Simulation summary

Q: What does r2SCAN meta-GGA give for orthorhombic ZrNb2Ge (Cmcm)?
A: The elastic tensor component C44 is 70.4 GPa, the elastic tensor component C55 is 104 GPa and the elastic tensor component C66 is 65.1 GPa.

Task: estimate the r2SCAN+rVV10 result for TlUSeS2 (Pmmn).
Answer: formation energy relative to the convex hull 54 meV atom⁻¹, crystal binding energy relative to isolated atoms 4.61 eV atom⁻¹, density 7.42 g/cm³ and ΔEf with SOC -1.162 eV atom⁻¹

Q: What does r2SCAN meta-GGA give for monoclinic Cu2HfTe2Se (C2/m)?
A: The average volume of copper atoms by Bader partitioning is 14.8 Å3, the average volume of hafnium atoms by Bader partitioning is 14.4 Å3, the average volume of tellurium atoms by Bader partitioning is 34.3 Å3 and the average volume of selenium atoms by Bader partitioning is 30.5 Å3.

Q: What does r2SCAN+rVV10 give for Rb4AuBr7 (C2/m)?
A: The E_form is -1.35 eV atom⁻¹.

Q: What does r2SCAN meta-GGA give for FeNi4Pd (C2/m)?
A: The shortest Ni–Ni bond length is 2.46 angstrom, the shortest Fe–Ni distance is 2.49 angstrom and the shortest Ni–Pd distance is 2.55 angstrom.

Q: What does HSE06 hybrid DFT give for Cs6Br2ClF3 (C2/m)?
A: The computed electronic band gap is 5.74 eV.

Task: estimate the r2SCAN+rVV10 result for β-K2SO4-type cesium tetrachlorozincate.
Answer: volume per atom 32.0 Å^3/atom

Task: estimate the r2SCAN meta-GGA result for tetragonal YSc2In (P4/mmm).
Answer: reflectance at a wavelength of 450 nm 37 %, reflectance at a wavelength of 550 nm 51 %, reflectance at a wavelength of 633 nm 60 % and reflectance at a wavelength of 650 nm 61 %

Task: estimate the r2SCAN meta-GGA result for Na2Tl2IrO6 (C2/m).
Answer: resistivity × MFP, worst axis 621 ×10⁻¹⁶ Ω m² and degree of transport spin polarisation -100 %

Task: estimate the r2SCAN meta-GGA result for trigonal LiSr2TcH6 (P-3m1).
Answer: principal EFG component Vzz at the H site 0.69 ×10²¹ V/m², electric field gradient asymmetry η at the hydrogen nucleus 0.06, unsigned quadrupole coupling constant (QCC) of H 0.048 MHz and highest H NQR frequency 0.036 MHz

Q: What does r2SCAN+rVV10 give for monoclinic CoPd2Se6 (C2/m) (remark: elastically unstable)?
A: The density is 6.62 g/cm³.

Task: estimate the r2SCAN+rVV10 result for CsK2TeCl (Cmcm).
Answer: unsigned quadrupole coupling constant (QCC) of Cl 2.25 MHz and highest Cl NQR frequency 1.15 MHz

Q: What does r2SCAN+rVV10 shifted to the HSE06 gap give for triclinic CsCuScBr6 (P1)?
A: The 589 nm refractive index for polarization 6° off the c-axis is 2.17, the refractive index for 589 nm light polarised at an angle of 35° to the a-axis is 2.50 and the principal refractive index at 589 nm (18° from b) is 2.84.

Task: estimate the r2SCAN meta-GGA result for monoclinic Cu5(SeO3)4Cl2 (P21/c).
Answer: bulk modulus B 38 GPa

Task: estimate the r2SCAN+rVV10 result for trigonal CsPbHoBr6 (P312).
Answer: m*_DOS (electrons) 2.1 mₑ, conduction band effective density of states Nc at 300 K 7.6e+19 cm^-3, energy separation to the next conduction band 0.15 eV, hole eff. mass 5.4 mₑ, valence band DOS mass 5.7 mₑ and effective density of states in the valence band at 300 K 3.4e+20 cm^-3

Task: estimate the r2SCAN meta-GGA result for PdRhO4 (P21/c).
Answer: intraband plasma frequency 1.03 eV, √⟨v_F²⟩ 1.79 ×10⁵ m/s, ρ·λ 89.7 ×10⁻¹⁶ Ω m², smallest principal plasma frequency 0.68 eV, Drude plasma energy (maximum over directions) 1.26 eV and product of bulk resistivity and mean free path (ρ0λ) along the optimal axis 62.9 ×10⁻¹⁶ Ω m²

Task: estimate the GW (G₀W₀@HSE06) result for orthorhombic Hf2ZrN4 (Cmcm).
Answer: computed minimum direct band gap 1.16 eV, quasiparticle residue at the top of the valence band 0.78, quasiparticle renormalization factor Z at the CBM 0.81, computed band gap including spin-orbit coupling 0.90 eV and computed smallest direct gap including spin–orbit coupling (SOC) 1.16 eV

Q: What does r2SCAN meta-GGA give for monoclinic Mg2Sn3O8 (C2/m)?
A: The E_form is -2.12 eV atom⁻¹.

Task: estimate the r2SCAN meta-GGA result for tetragonal MgFe4Rh5 (P4/mmm).
Answer: resistivity × MFP, worst axis 43.0 ×10⁻¹⁶ Ω m² and degree of transport spin polarisation 66 %

Q: What does r2SCAN meta-GGA give for monoclinic Ag2MnS3 (Cc)?
A: The orbital-resolved DOS at EF for Ag 4d (eV⁻¹ per Ag atom) is 0.16, the orbital-resolved DOS at EF for Mn 3d (eV⁻¹ per Mn atom) is 0.49 and the orbital-resolved DOS at EF for S 3p (eV⁻¹ per S atom) is 0.47.

Q: What does r2SCAN meta-GGA give for hexagonal TbCo3Ga2 (P6/mmm)?
A: The D(EF) is 0.57 per eV per atom.

Q: What does r2SCAN+rVV10 give for monoclinic CsK2Na3I6 (C2/m)?
A: The formation energy relative to the convex hull is 33 meV atom⁻¹, the crystal binding energy relative to isolated atoms is 2.80 eV atom⁻¹, the density is 3.63 g/cm³ and the ΔEf with SOC is -1.554 eV atom⁻¹.

Task: estimate the r2SCAN+U result for monoclinic Mn3NpO6F2 (C2/m).
Answer: absolute difference between majority- and minority-spin VBM energies 1.69 eV and opposite-spin CBM relative to the overall CBM 0.60 eV

Q: What does r2SCAN meta-GGA give for Y2MnIr4Ga3 (P-4m2)?
A: The intraband plasma frequency is 2.54 eV, the √⟨v_F²⟩ is 3.54 ×10⁵ m/s, the ρ·λ is 29.3 ×10⁻¹⁶ Ω m², the smallest principal plasma frequency is 2.54 eV, the Drude plasma energy (maximum over directions) is 2.55 eV and the product of bulk resistivity and mean free path (ρ0λ) along the optimal axis is 28.1 ×10⁻¹⁶ Ω m².